{"formula": "ordered Sn₀.₂₅Ge₀.₇₅", "sg": "P4̄m2, #115", "xc": "DFT-PBEsol", "remark": "doubtful: it includes the strain energy of another functional's geometry", "mixing energy relative to Ge and Sn in the Fd3̄m structure [meV per atom]": 42.84}
{"formula": "SnGe", "sg": "I-4m2", "xc": "MACE-MPA-0 (machine-learned potential)", "mixing energy relative to Ge and Sn in the Fd3̄m structure [meV per atom]": 24.55}